Formula & Space group & Functional & Result \\
\hline
Hf3NiRhPdAl3 & P-6 & DFT-r2SCAN & second-order elastic constant C$_{11}$ 253 GPa; second-order elastic constant C$_{12}$ 101 GPa; second-order elastic constant C$_{13}$ 132 GPa; second-order elastic constant C$_{33}$ 202 GPa; second-order elastic constant C$_{44}$ 102 GPa \\
BaMg$_2$Zn$_2$Sn$_2$ & R-3m, no. 166 & DFT-r2SCAN & nearest-neighbour Zn–Zn distance 2.61 Å; d$_{NN}$(Mg–Zn) 2.77 Å; d$_{NN}$(Zn–Sn) 2.88 Å; d$_{NN}$(Ba–Sn) 3.56 Å \\